compound	case	functional	work function [eV]
niobium gallium carbide MAX phase	(10-10) surface plane	r2SCAN meta-GGA	4.1